First-principles data

activated complex for boron diffusion into the (10-11) face of ruthenium, 1.5 B atoms/nm², between its most stable site on the surface and that up to 2.15 Å deep by rev-vdW-DF2 => height h of B above the top atoms of the bare surface 0.74 angstrom, shortest B–Ru distance 1.94 angstrom, net Bader charge of B 0.10 e
subsurface interstitial B beneath the ferromagnetic Ni(100) surface, 1.8 B atoms/nm², most stable site 2.15 to 4.3 Å deep by rev-vdW-DF2 => height h of B above the top atoms of the bare surface -3.38 angstrom, shortest B–Ni distance 1.88 angstrom, net Bader charge of B 0.04 e, slab magnetic moment change -2.1 Bohr magnetons
B adsorbed on Al/Rh-terminated RhAl(110), 1.3 B atoms/nm², most stable site by rev-vdW-DF2 => height h of B above the top atoms of the bare surface 1.14 angstrom, shortest B–Rh distance 1.93 angstrom, net Bader charge of B 0.04 e
atomic B on the Ni-terminated δ-Ni2Si(100) surface, axes b < a < c, 1.9 B atoms/nm², most stable site by rev-vdW-DF2 => height h of B above the top atoms of the bare surface -0.24 angstrom, shortest B–Ni distance 1.93 angstrom, shortest B–Si distance 2.18 angstrom, net Bader charge of B -0.40 e